First-principles data

Cs2In2Br3F3 [R3m] was studied in GGA-PBE, where its mh* (harmonic average over directions) equals 1.261 m0.
Within PW91, TiSiO₄ [F4̄3m, cubic] (applied [110]–[001] shear of +1.2%) (remark: doubtful) is found to have a mh* (harmonic average over directions) of 1.565 m0.
3R-MoSSe (biaxially strained by +2% in the (0001) plane, cell otherwise fixed) was studied in GGA-PBE, where its mh* (harmonic average over directions) equals 0.711 m0.
SnZnO₂ [P4mm, tetragonal] was studied in r2SCAN+rVV10 (remark: doubtful), where its mh* (harmonic average over directions) equals 1.438 m0.
Within PW91, SnSi₂O₆ [C222, orthorhombic] (ε_biax = +3% in the (100) plane) (remark: doubtful) is found to have a mh* (harmonic average over directions) of 2.189 m0.
AlGa₃In₂N₆ [Cm, monoclinic] (biaxially strained by +1.5% in the (100) plane, cell otherwise fixed) was studied in BLYP (remark: doubtful), where its mh* (harmonic average over directions) equals 0.345 m0.
Within r²SCAN, ZrPbO₃ [P4mm, tetragonal] (at the lattice parameters of PbTiO₃) is found to have a mh* (harmonic average over directions) of 0.450 m0.
Within GFN1-xTB (tight binding), Ti₃HfO₈ [Immm, orthorhombic] is found to have a mh* (harmonic average over directions) of 0.795 m0.
CsI [Fm-3m] was studied in PBE+D3(BJ), where its mh* (harmonic average over directions) equals 1.213 m0.
Zn₃K₂P₂Br₂ [Ima2, orthorhombic] was studied in RPBE, where its mh* (harmonic average over directions) equals 1.194 m0.
Within WC, ScInN2 [Pmn21] (+2.4% uniaxial strain along [001]) is found to have a mh* (harmonic average over directions) of 1.027 m0.
LaZnKH₆ [P3m1, trigonal] was studied in GGA-PBE, where its mh* (harmonic average over directions) equals 0.363 m0.